Simulation summary

BLYP run on tetragonal Sc4IrCo (space group P4/mmm, #123) (remark: doubtful: it includes the strain energy of another functional's geometry) finished: formation energy = -0.5 eV per atom
PBEsol+D3(BJ) run on hexagonal SeS2 (space group P63/mmc, #194) (remark: doubtful: it relaxed to a cell whose proportions differ from the given one's by over 8%) finished: formation energy = 0.3 eV per atom
r2SCAN run on triclinic C6H14CuN4O12 (space group P-1, #2) (remark: doubtful: it includes the strain energy of another functional's geometry) finished: formation energy = -0.9 eV per atom
r²SCAN+D3(BJ) run on rhombohedral RuCl2F6 (space group R-3, #148) (remark: doubtful) finished: formation energy = -1.4 eV per atom
rVV10 run on monoclinic C8H18P2O4 (space group C2/m, #12) finished: formation energy = -0.4 eV per atom
PBEsol run on orthorhombic Zr2Si (space group Pnma, #62) finished: formation energy = -0.7 eV per atom [expt.: Zr2Si (I4/mcm): formation enthalpy -210 kJ/mol (298 K)]
MACE-MPA-0 (machine-learned potential) run on tetragonal NbWCo8 (space group P4/m, #83) finished: formation energy = 0.0 eV per atom
PBEsol run on tetragonal Cr2Ru3Al (space group P4/mmm, #123) finished: formation energy = -0.1 eV per atom
BLYP run on tetragonal RuNi3Al4 (space group P4/mmm, #123) (remark: doubtful: it includes the strain energy of another functional's geometry) finished: formation energy = -0.6 eV per atom
BLYP run on CaAu4In2Sn (space group R-3m) (remark: doubtful: it includes the strain energy of another functional's geometry) finished: formation energy = -0.3 eV per atom
PBEsol run on LaY4ScO9 (space group Cm) finished: formation energy = -3.6 eV per atom
PET-MAD-S 1.6 (machine-learned potential) run on hexagonal La3RhZn3Sn2 (space group P-62m, #189) finished: formation energy = -0.7 eV per atom
LDA run on trigonal ZrSn3Se6Te2 (space group P3m1, #156) (remark: doubtful: it includes the strain energy of another functional's geometry) finished: formation energy = -0.5 eV per atom
SevenNet-0 (machine-learned potential) run on rhombohedral Mg2HfPO6 (space group R3, #146) finished: formation energy = -2.5 eV per atom
PBEsol run on cubic VCo2Ge (space group Fm-3m, #225) finished: formation energy = -0.3 eV per atom
MS-B86bl run on monoclinic TaAs2 (space group C2/m, #12) finished: formation energy = -0.5 eV per atom